Computed values

We ran PBEsol (partly with r²SCAN force constants) + T-matrix and Boltzmann transport on interstitial C in zinc-blende GeSi [F-43m] (ordered model, charge +1, 1 unpaired electron, no free-carrier scattering, 1e20 defects/cm³) (remark: the same calculation in r2SCAN missed its lab check on dopants that give free carriers; leaves out scattering by the defect's spin or reorientation; from a small supercell, whose images affect the defect strongly; the real, disordered material conducts heat much less well) and found that its relative lowering of the 300 K lattice thermal conductivity is 65 % and its defect contribution to the thermal resistivity at room temperature is 17 m K/kW.
We ran HSE06 (partly with r²SCAN force constants) + T-matrix and Boltzmann transport on Ta on C's site in 4H-SiC [P63mc] (4H polytype, quasi-cubic (k) C site, charge +3, Ta relaxed off the site, like an interstitial beside a vacancy, no free-carrier scattering, 1e20 defects/cm³, averaged over directions) (remark: the same calculation in r2SCAN missed its lab check on dopants that give free carriers; the defect's scattering is probably a little low; from a small supercell, whose images affect the defect strongly) and found that its relative lowering of the 300 K lattice thermal conductivity is 80 % and its defect contribution to the thermal resistivity at room temperature is 8.3 m K/kW.